Crystal & Case & Functional & Remark & Result \\
\hline
silanol-terminated alpha-cristobalite SiO2 (101) surface, 4.9 OH nm⁻², all single silanols & etch step (*CH2)2(*O)SiF + HF(g) → (*CH2)(*O)SiF2 + *CH3 (HF breaking the Si-C back bond; CH2 in place of two of the site's O neighbours), surface area of 1.63 nm² per cell & ωB97M-V//r²SCAN+rVV10 with a CCSD(T) cluster correction & r2SCAN+rVV10 missed its lab check on barriers & activation energy from the adsorbed state 2.45 eV; ΔETS (relative to the separated reactants) 1.83 eV; Eb,rev 2.83 eV \\
otherwise H-covered Si(110) & reaction Si3H8(g) → Si3H7* + H* (dissociative adsorption) at two bonded surface atoms (bare Si and bare Si), 1.25 nm² cell & HSE06-D3(BJ)//r²SCAN+rVV10 with a ωB97M-V cluster correction & r2SCAN+rVV10 missed its lab check on barriers & activation energy from the adsorbed state 0.54 eV; ΔETS (vs. separated reactants) -0.18 eV; Ea (reverse) 2.38 eV; largest energy rise from any state to any later state along the reaction coordinate 0.54 eV \\